Within DFT-r2SCAN, Re at the bcc Mo Σ17 (530)[001] symmetric tilt grain boundary (one solute per 0.87 nm² of boundary area) (remark: only its sign was checked against measurements) is found to have a Rice-Wang change in the work of separation per solute atom (negative if embrittling) (solute at its most stable site on either fracture surface) of 0.28 eV and a change in the work of separation per area (solute at its most stable site on either fracture surface) of 0.05 J/m². Within RPBE, Mn at the Σ13 symmetric tilt grain boundary of fcc Cu with boundary plane (431) and tilt axis [-111] (one solute per 0.98 nm² of boundary area) (remark: only its sign in r2SCAN was checked against measurements) is found to have a Rice-Wang change in the work of separation per solute atom (negative if embrittling) (solute at its most stable site on either fracture surface) of 0.36 eV.